Computed values

- magnesium-doped InAlP₂ (P-4m2) containing 6.8×10²⁰ cm⁻³ of substitutional Mg_Al (6.25% of that sublattice), ordered alloy, periodic array of neutral dopants, at the undoped r2SCAN lattice, no spin-orbit coupling: LAK on r2SCAN geometries (remark: the same calculation in HSE06 missed its lab check) theoretical change in the band gap (undoped host with as many holes in jellium) 0.024 eV, optical effective mass (undoped host with as many holes in jellium) 0.705 m_e, unscreened plasma energy (undoped host with as many holes in jellium) 1.15 eV
- amorphous Na2Si2O5, reaction Na-O + NH3 → Na-NH2 + H-O of one molecule with one Na-O bond, at one 2.27 Å bond picked for a low transition state, with the attacked Na bonded to 4 O, and the leaving O to 1 Si and 3 Na at angles of 88°, 120° and 139° to the bond: r2SCAN on r2SCAN+rVV10 geometries (remark: the same calculation in r2SCAN+rVV10 missed its lab check on reaction energies; a learned potential made the glass; other bonds change too; the search is unsure in glasses with a metal; includes a lasting rearrangement of the glass) reaction energy (from the free gas and the empty glass, negative if favourable) 0.38 eV
- reaction Ni(dmap)2(g) + 3 SiH2Cl2(g) → NiSi(s) + Hdmap(g) + CH3N(CH3)CH2C(CH3)O(g) + 2 SiHCl3(g) + 2 H2(g), Hdmap: 1-dimethylamino-2-propanol, dmap: 1-dimethylamino-2-propoxide: RPBE//rev-vdW-DF2 (remark: this method missed its lab check, putting depositions too far uphill) electronic reaction energy -1.52 eV, reaction free energy with each gas at 1 bar (200 °C) -3.19 eV, reaction free energy with each gas at 1 bar (300 °C) -3.50 eV, reaction free energy with each gas at 1 bar (400 °C) -3.82 eV
- ZrSi₂ in No. 63, W-for-Si substitution, the lowest of the inequivalent sites: PBEsol on r2SCAN geometries (remark: not checked against measurements) solution energy (against bulk W and bulk Si) 2.57 eV
- hybrid organosilica glass (SiCOH) with CH₂ substituted for one in four bridging oxygens (simulation cell Si₃₂C₁₆O₄₈H₃₂), reaction Si-C + CH3OH → Si-OCH3 + H-C of one molecule with one Si-C bond, at one 1.84 Å bond picked for a low product, with the attacked Si bonded to 3 O and 1 C, and the leaving C to 2 H and 2 Si at angles of 106°, 111° and 117° to the bond: PBE0-D3(BJ) on r2SCAN+rVV10 geometries (remark: not checked against measurements; the glass is a bond-switching model) energy of the molecule beside the bond before it reacts (relative to the free gas and the empty glass) -0.66 eV
- amorphous In-Ga-Zn oxide (In:Ga:Zn = 5:1:6), 36 Zn atoms, defect-free, quenched sample 7: r2SCAN (remark: not checked against measurements; a learned potential made the glass) standard deviation over atoms of the initial-state Zn 1s shift 0.26 eV, lowest initial-state Zn 1s binding-energy shift (relative to their mean) -0.68 eV, highest initial-state Zn 1s binding-energy shift (relative to their mean) 0.60 eV
- TiN in No. 225, adsorbed atomic H on the (100) surface, unreconstructed, with the step along [010], on the vicinal (501) surface with terraces 10.5 Å wide, one H per 8.4 Å of step, with H at the step, bonded to 1 Ti of the step's foot and 1 Ti of the step's edge: r2SCAN+rVV10 on rescaled PBEsol geometries (remark: not checked against measurements; a single point with large forces left, so relaxing it would change the energy) energy relative to its best terrace site -1.00 eV
- zinc-blende AlAs in F-43m, Ti on Al's site, in its lowest form at each charge: HSE06 (remark: not checked against measurements) transition level above the valence band top at a hydrostatic volume change of -1.5% (0/-1) 1.704 eV, transition level above the valence band top at a hydrostatic volume change of +1.5% (0/-1) 1.655 eV, transition level above the valence band top at -2% biaxial strain in the (001) plane in the most favourable orientation (0/-1) 1.676 eV, transition level above the valence band top at +2% biaxial strain in the (001) plane in the most favourable orientation (0/-1) 1.542 eV, transition level above the valence band top at -1% strain under uniaxial stress along [110] in the most favourable orientation (0/-1) 1.637 eV, transition level above the valence band top at +1% strain under uniaxial stress along [110] in the most favourable orientation (0/-1) 1.646 eV
- gas-phase dissociative ionization e⁻ + Hf(NMe2)3(SMe) → Hf(NMe2)3 + SMe⁺ (rearranged) + 2 e⁻: PBE0-D3(BJ)//ωB97X-D3(BJ) (remark: not checked against measurements) thermochemical threshold energy at 0 K 12.02 eV
- 6-atom Re cluster on the bare TaC(100) surface, unreacted with the surface: r2SCAN+rVV10 (remark: this method missed its lab check) energy of the heaped or upright form less the flat-lying form 0.14 eV
- SiHI₂ adsorbed on Si-terminated MnP-structured RhSi(011) (b < a < c) precovered with 8.2 I nm⁻², 1.58 nm² cell: rev-vdW-DF2 (remark: the layer rearranges into a higher form than its reference, and a lower one may exist) net Bader charge on the adsorbate 0.00 e, work function change on adsorption -0.01 eV, highest harmonic wavenumber of the adsorbate 2106 cm-1
- IrO₂ in No. 136, (100)-oriented surface, rutile-type structure, 18.0 Å slab, relaxed in the 1×1 cell, cut between atomic planes 0.53 Å apart, with O outermost on both sides, for the Ir atom 0.92 Å below the outermost atom: r2SCAN (remark: r2SCAN probably overstates the clean faces' magnetism) outward displacement from the bulk site 0.01 Å, lateral displacement from the bulk site 0.05 Å, Bader charge 1.69 e, shortest Ir-O distance 1.931 Å, atomic magnetic moment 0.48 μB
- reaction NiCl2* + Si* → NiCl* + SiCl* on Ni-terminated δ-Ni2Si(100) (axes b < a < c) precovered with 13.4 Si per nm², 1.05 nm² cell: harmonic transition-state theory on r2SCAN+rVV10//rev-vdW-DF2 (remark: the same calculation in rev-vdW-DF2 missed its lab check on clean surfaces' barriers; the surface itself rearranges; it may split as it lands; the barrier may be too low, as DFT didn't follow the whole path; may be too fast, as any rise to the separated fragments isn't counted) log10 of the forward rate constant in s⁻¹ (200 °C, per site at unit coverages) 8.4, log10 of the forward rate constant in s⁻¹ (300 °C, per site at unit coverages) 9.1, log10 of the forward rate constant in s⁻¹ (400 °C, per site at unit coverages) 9.5
- aqueous conversion of [TaO(C9H6NO)(OH)3]⁻ (distorted octahedral, singlet, ligand bound by 1 phenolic O and 1 ring N) to [Ta(C9H6NO)(OH)5]⁻ (octahedral, singlet, ligand bound by 1 phenolic O), balanced by liquid water; ligand, in any protonation state: 8-hydroxyquinolinate: r2SCAN-D4/SMD//B3LYP-D4 with no outer waters (remark: not checked against measurements) standard Gibbs energy change at 25 °C 29.4 kJ/mol
- low-cristobalite SiO₂(101) with 4.9 single silanol groups per square nanometre, reaction O-Co(C5H5)* + N2H4 → O-Co(NHNH2)* + CpH (co-reactant's ligand exchange; following O-H* + CoCp2 → O-Co(C5H5)* + CpH; the grafted Co is bonded to one O and one OH of the surface), 1.63 nm² cell: HSE06-D3(BJ)//r2SCAN+rVV10 (remark: not checked against measurements; its electronic state is in doubt; other bonds change too; the reference surface isn't in its lowest form) reaction energy (from the separated reactants to the separated products) 0.09 eV, desorption energy of the gaseous product 0.12 eV
- t-phase Hf₀.₂₅Zr₀.₇₅O₂ (P42/nmc) with 6.25% Gd (cation-site basis) and 1.56% compensating O vacancies (O-site basis), stress-free, one quasi-random Zr23Hf7Gd2O63 cell: PBEsol (remark: the same calculation in r2SCAN+rVV10 missed its lab check) mean static permittivity (at fixed strain) 44.1, lowest principal static permittivity (at fixed strain) 23.2, middle principal static permittivity (at fixed strain) 49.1, highest principal static permittivity (at fixed strain) 60.0